DFT results

crystal & system & method & remark & result \\
\hline
Sn_Ni in FM Ni(100) (site depth 1.7 Å) & - & BEEF-vdW on rescaled rev-vdW-DF2 geometries & the same calculation in rev-vdW-DF2 missed its lab check on pure metals & defect formation energy of substitutional Sn at Ni site, referenced to solid α-Sn and ferromagnetic elemental Ni -0.03 eV; segregation energy E_seg with respect to the same type of site at a depth of 5.2 Å (negative if this site is favoured) 0.08 eV \\
substitutional Sc at the Mo site 1.2 Å below the Si-terminated (10-11) surface of hexagonal MoSi₂ & - & rev-vdW-DF2 & this method missed its lab check on pure metals & reaction energy ΔE for host + Sc(s) → Sc-substituted host + Mo(s) -0.43 eV; segregation energy E_seg with respect to the same type of site at a depth of 4.6 Å (negative if this site is favoured) -0.80 eV \\
Rh in place of one Si atom 4.5 Å below the Si-terminated IrSi(011) surface & axes b < a < c & RPBE on rescaled rev-vdW-DF2 geometries & the same calculation in rev-vdW-DF2 missed its lab check on pure metals; a whole plane shifted sideways, so it may depend on the slab's size & reaction energy ΔE for host + Rh(s) → Rh-substituted host + Si(s) 2.90 eV \\
Rh in place of one Ni atom in the top plane of the Ni-terminated δ-Ni2Si(100) surface & axes b < a < c & BEEF-vdW on rescaled rev-vdW-DF2 geometries & the same calculation in rev-vdW-DF2 missed its lab check on pure metals; the clean slab may be magnetic; run without spin, though it may be magnetic & substitution energy of Rh for Ni relative to solid Rh and ferromagnetic bulk Ni -0.23 eV \\
Sn in place of one Ti atom in the top plane of the Si/Ti-terminated C54-TiSi2(131) surface & axes a < b < c & BEEF-vdW on rescaled rev-vdW-DF2 geometries & the same calculation in rev-vdW-DF2 missed its lab check on pure metals & impurity formation energy E_form for Sn in place of Ti, relative to the elemental solids α-Sn and Ti 1.07 eV; segregation energy E_seg with respect to the same type of site at a depth of 4.6 Å (negative if this site is favoured) -3.19 eV \\
single Nb-for-Ni substitution 0.1 Å under the mixed Ni–Si termination of NiSi(010) & axes chosen so that b < a < c & rev-vdW-DF2 & this method missed its lab check on pure metals & substitution energy of Nb for Ni relative to solid Nb and ferromagnetic bulk Ni 0.91 eV; segregation energy E_seg with respect to the same type of site at a depth of 5.0 Å (negative if this site is favoured) -1.07 eV \\
Hf substituting for one Ru atom at a depth of 2.1 Å in Al/Ru-terminated RuAl(110) & - & r²SCAN+rVV10 on rescaled rev-vdW-DF2 geometries & the same calculation in rev-vdW-DF2 missed its lab check on pure metals; the slab may have a lower magnetic state & reaction energy ΔE for host + Hf(s) → Hf-substituted host + Ru(s) -0.74 eV; segregation energy E_seg with respect to the same type of site at a depth of 4.2 Å (negative if this site is favoured) -0.91 eV \\
Si-terminated MnP-type RhSi(011) with Sc substituted for one Rh atom 0.5 Å below the surface & off-site relaxation of Sc, indices for a cell with b < a < c & r²SCAN+rVV10 on rescaled rev-vdW-DF2 geometries & the same calculation in rev-vdW-DF2 missed its lab check on pure metals & reaction energy ΔE for host + Sc(s) → Sc-substituted host + Rh(s) 0.36 eV; segregation energy E_seg with respect to the same type of site at a depth of 3.3 Å (negative if this site is favoured) -0.66 eV \\